PBE+D3(BJ) predicts that Si2N2O (Cmc21) (+1% biaxial strain in the (001) plane, other dimensions held) has a mean electron mass of 0.45 m_e. DFT-r2SCAN gives Hf2S3Te (No. 46) (remark: doubtful: the gap is so narrow that the bands may be inverted) a mean electron mass of 0.47 m_e. DFT-r2SCAN predicts that laffittite (HgAgAsS3) has a mean electron mass of 0.65 m_e. DFT-PBEsol predicts that La2Zr2O7 (Fd-3m) (-0.5% uniaxial strain along [111]) has a mean electron mass of 0.97 m_e. DFT (LDA) gives AlB3N4 (No. 6) ([100], [010] shear strain component = +3.6%) a mean electron mass of 0.62 m_e. DFT-PBE gives CsKH6PbO6 (No. 146) a mean electron mass of 0.53 m_e. DFT-r2SCAN predicts that Ti2ZrHfO8 (No. 38) (remark: doubtful) has a mean electron mass of 1.18 m_e. AM05 predicts that NaSbF6 (No. 225) has a mean electron mass of 1.01 m_e. vdW-DF-cx predicts that HfSiC2 (P63mc) has a mean electron mass of 0.50 m_e. PBE+rVV10L predicts that MgCd5S3Se3 (No. 156) has a mean electron mass of 0.10 m_e. DFT-PBE gives Sr4ScNbO8 (C2/m) (remark: doubtful) a mean electron mass of 0.75 m_e. PW91 gives NbTaCu2O6 (No. 148) a mean electron mass of 0.55 m_e. DFT (LDA) gives CuAlF4 (Cmmm) a mean electron mass of 0.60 m_e. DFT-PBE gives Ti3SrBa2O9 (No. 65) (at 4 GPa) a mean electron mass of 0.59 m_e. DFT-PBE predicts that GaAlP2 (Pmc21) (+2.4% uniaxial strain along [001], other dimensions held) has a mean electron mass of 0.28 m_e. PW91 gives PbSi3C4 (No. 8) (at the lattice parameters of SnSi3C4) a mean electron mass of 0.50 m_e.